1. ZrNi4Zn in F-43m, +1.6% biaxial strain in the (110) plane: DFT-r2SCAN density of states within about 0.2 eV of the Fermi energy 0.600 states/eV per atom
2. α-Ti: DFT-PBE density of states within about 0.2 eV of the Fermi energy 1.086 states/eV per atom
3. CeCdCuO₄ in I4mm: DFT-r2SCAN density of states within about 0.2 eV of the Fermi energy 0.120 states/eV per atom
4. YGa3Te4 in I422: DFT-PBE density of states within about 0.2 eV of the Fermi energy 0.351 states/eV per atom
5. WMoCuAl5 in P4/mmm, +0.8% biaxial strain in the (001) plane: revTPSS (remark: doubtful) density of states within about 0.2 eV of the Fermi energy 0.125 states/eV per atom
6. TaOsAgZn in P4mm, at p = 8 GPa: DFT-PBE density of states within about 0.2 eV of the Fermi energy 0.511 states/eV per atom, Fermi-surface average of vF 3.943 10⁵ m/s
7. HfTa₂Nb₂N₅ in I4mm, (001) in-plane biaxial strain of +0.75%: DFT-PBEsol (remark: doubtful) density of states within about 0.2 eV of the Fermi energy 0.372 states/eV per atom, strain energy 2.997 meV atom⁻¹
8. CoAg in R3̄m: DFT (LDA) density of states within about 0.2 eV of the Fermi energy 1.283 states/eV per atom, Fermi-surface average of vF 2.991 10⁵ m/s, near-EF spin polarization -74.81 %, largest atomic spin magnetic moment 1.737 μB
9. GaInAsSb in C2/m: DFT-PBE density of states within about 0.2 eV of the Fermi energy 0.375 states/eV per atom
10. Zr₃P₂S₃ in P6̄2m, ε_[0001] = -0.5%, uniaxial: DFT-PBE density of states within about 0.2 eV of the Fermi energy 0.195 states/eV per atom, strain energy 0.219 meV atom⁻¹, longitudinal stress in uniaxial tension (+) or compression (−) -0.637 GPa
11. MnP-type IrSi, at p = 10 GPa: DFT-PBEsol density of states within about 0.2 eV of the Fermi energy 0.362 states/eV per atom
12. Zr₂CoAg in Amm2, (010) in-plane biaxial strain of -1.5%: DFT (LDA) density of states within about 0.2 eV of the Fermi energy 0.921 states/eV per atom, Fermi-surface average of vF 2.246 10⁵ m/s
13. Be in P6₃/mmc: DFT-PBE density of states within about 0.2 eV of the Fermi energy 0.068 states/eV per atom
14. LiPd in R3̄m: DFT-PBEsol density of states within about 0.2 eV of the Fermi energy 0.340 states/eV per atom, Fermi-surface average of vF 7.320 10⁵ m/s, G_VRH 37.58 GPa, Young's modulus (Voigt–Reuss–Hill average) 99.27 GPa, energy relative to the P6̄m2 phase 2.17 meV atom⁻¹, Poisson's ratio (Voigt–Reuss–Hill average) 0.321
15. AlCu in P6̄m2, ε_[11̄00] = -2%, uniaxial: AM05 density of states within about 0.2 eV of the Fermi energy 0.233 states/eV per atom, Fermi-surface average of vF 8.256 10⁵ m/s, strain energy 1.877 meV atom⁻¹, longitudinal stress in uniaxial tension (+) or compression (−) -2.826 GPa
16. MnFePtNi in Pmmm, (100) in-plane biaxial strain of +2%: DFT-r2SCAN (remark: not the ground state) density of states within about 0.2 eV of the Fermi energy 0.786 states/eV per atom, near-EF spin polarization -53.85 %, largest atomic spin magnetic moment 3.596 μB